{"compound": "SrPdCu4", "space_group": "P-6m2", "method": "HSE12s", "density of states within about 0.2 eV of the Fermi level [states/eV per atom]": 0.234}
{"compound": "tetragonal Fe2Rh5Pt intermetallic", "space_group": "I4/mmm", "system": "+3% biaxial strain in the (001) plane, other dimensions held", "method": "OFR2", "net magnetic moment [μB/atom]": 1.00}